{"formula": "ZrS2", "sg": "#186", "xc": "r2SCAN+rVV10", "square root of the c-axis mean-square displacement (MSD) of Zr at 298 K [Å]": 0.126, "√⟨u_⊥c²⟩ of Zr at 298 K [Å]": 0.076, "square root of the c-axis mean-square displacement (MSD) of S at 298 K [Å]": 0.089, "√⟨u_⊥c²⟩ of S at 298 K [Å]": 0.084}
{"formula": "CrNaF6", "sg": "#62", "xc": "r2SCAN+U", "square root of the a-axis mean-square displacement of Na at 298 K [Å]": 0.146, "u_rms(Na) along b at 298 K [Å]": 0.138, "square root of the c-axis mean-square displacement (MSD) of Na at 298 K [Å]": 0.153, "square root of the a-axis mean-square displacement of Cr at 298 K [Å]": 0.121, "u_rms(Cr) along b at 298 K [Å]": 0.130, "square root of the c-axis mean-square displacement (MSD) of Cr at 298 K [Å]": 0.124}
{"formula": "SnGa4Sb2Te", "sg": "#121", "xc": "r2SCAN+rVV10", "square root of the c-axis mean-square displacement (MSD) of Te at 298 K [Å]": 0.100, "√⟨u_⊥c²⟩ of Te at 298 K [Å]": 0.103}
{"formula": "AgYCa2Se4", "sg": "#10", "xc": "r2SCAN+rVV10", "square root of the a-axis mean-square displacement of Y at 298 K [Å]": 0.091, "u_rms(Y) along b at 298 K [Å]": 0.086, "square root of the c-axis mean-square displacement (MSD) of Y at 298 K [Å]": 0.105, "square root of the a-axis mean-square displacement of Se at 298 K [Å]": 0.096, "u_rms(Se) along b at 298 K [Å]": 0.098, "square root of the c-axis mean-square displacement (MSD) of Se at 298 K [Å]": 0.096}
{"formula": "Bi3Sc4Te", "sg": "#65", "xc": "r2SCAN+rVV10", "square root of the a-axis mean-square displacement of Sc at 298 K [Å]": 0.103, "u_rms(Sc) along b at 298 K [Å]": 0.104, "square root of the c-axis mean-square displacement (MSD) of Sc at 298 K [Å]": 0.103, "square root of the a-axis mean-square displacement of Bi at 298 K [Å]": 0.090, "u_rms(Bi) along b at 298 K [Å]": 0.091, "square root of the c-axis mean-square displacement (MSD) of Bi at 298 K [Å]": 0.089}
{"formula": "GaInBaF6", "sg": "#156", "xc": "r2SCAN meta-GGA", "square root of the c-axis mean-square displacement (MSD) of Ba at 298 K [Å]": 0.112, "√⟨u_⊥c²⟩ of Ba at 298 K [Å]": 0.121, "square root of the c-axis mean-square displacement (MSD) of In at 298 K [Å]": 0.161, "√⟨u_⊥c²⟩ of In at 298 K [Å]": 0.135, "square root of the c-axis mean-square displacement (MSD) of Ga at 298 K [Å]": 0.115, "√⟨u_⊥c²⟩ of Ga at 298 K [Å]": 0.089}
{"formula": "Na2PtO6H6", "sg": "#147", "xc": "r2SCAN+rVV10", "square root of the c-axis mean-square displacement (MSD) of H at 298 K [Å]": 0.151, "√⟨u_⊥c²⟩ of H at 298 K [Å]": 0.164}
{"formula": "TaScO4", "sg": "#14", "xc": "r2SCAN meta-GGA", "square root of the a-axis mean-square displacement of Sc at 298 K [Å]": 0.070, "u_rms(Sc) along b at 298 K [Å]": 0.075, "square root of the c-axis mean-square displacement (MSD) of Sc at 298 K [Å]": 0.069, "square root of the a-axis mean-square displacement of Ta at 298 K [Å]": 0.059, "u_rms(Ta) along b at 298 K [Å]": 0.064, "square root of the c-axis mean-square displacement (MSD) of Ta at 298 K [Å]": 0.064}
{"formula": "V3CP", "sg": "Cmcm", "xc": "r2SCAN meta-GGA", "square root of the a-axis mean-square displacement of V at 298 K [Å]": 0.059, "u_rms(V) along b at 298 K [Å]": 0.067, "square root of the c-axis mean-square displacement (MSD) of V at 298 K [Å]": 0.058, "square root of the a-axis mean-square displacement of C at 298 K [Å]": 0.062, "u_rms(C) along b at 298 K [Å]": 0.062, "square root of the c-axis mean-square displacement (MSD) of C at 298 K [Å]": 0.062}
{"formula": "V2NiO6", "sg": "#15", "xc": "r2SCAN+U", "square root of the a-axis mean-square displacement of Ni at 298 K [Å]": 0.079, "u_rms(Ni) along b at 298 K [Å]": 0.087, "square root of the c-axis mean-square displacement (MSD) of Ni at 298 K [Å]": 0.088, "square root of the a-axis mean-square displacement of V at 298 K [Å]": 0.083, "u_rms(V) along b at 298 K [Å]": 0.104, "square root of the c-axis mean-square displacement (MSD) of V at 298 K [Å]": 0.079}
{"formula": "Nb4B3C2", "sg": "#63", "xc": "r2SCAN meta-GGA", "square root of the a-axis mean-square displacement of C at 298 K [Å]": 0.059, "u_rms(C) along b at 298 K [Å]": 0.057, "square root of the c-axis mean-square displacement (MSD) of C at 298 K [Å]": 0.059}
{"formula": "CoMoO3(SeO3)·H2O", "sg": "#2", "xc": "r2SCAN+U", "square root of the a-axis mean-square displacement of Co at 298 K [Å]": 0.091, "u_rms(Co) along b at 298 K [Å]": 0.087, "square root of the c-axis mean-square displacement (MSD) of Co at 298 K [Å]": 0.089, "square root of the a-axis mean-square displacement of Mo at 298 K [Å]": 0.074, "u_rms(Mo) along b at 298 K [Å]": 0.073, "square root of the c-axis mean-square displacement (MSD) of Mo at 298 K [Å]": 0.073}